Computed values

Task: estimate the r2SCAN+rVV10 result for a surface Si atom (bonded to 4 N, and to O of the adsorbate; 1.6 Å below the adsorbate-free surface's top heavy atom) beside intact adsorbed EtOH on amorphous Si3N4 with 4.3 F and 4.3 NH per nm² (coverage 0.86 per nm²) (remark: one small patch, and a learned potential made the glass; the surface is metastable, as it has a lower form).
Answer: minimum Si–N bond length 1.73 angstrom, length of the longest silicon–nitrogen bond 1.85 angstrom and Si–O bond length to the adsorbate 1.99 angstrom